DFT results

tetragonal MoPt2 (space group I4/mmm) by DFT (PBEsol) => lowest q = 0 optical phonon frequency ν_opt (minus sign if imaginary) 85.80 1/cm
RbKS (space group P42/mmc) by DFT (PBEsol) => electron effective mass 0.34 m_0
trigonal CrTiSi3C5 (space group P3m1), -0.5% biaxial strain in the (0001) plane by r2SCAN+rVV10 => volume 11.0 Å^3/atom
monoclinic NaCu2PSeS3 (space group Cm) by DFT (PBEsol) => theoretical band gap Eg 1.40 eV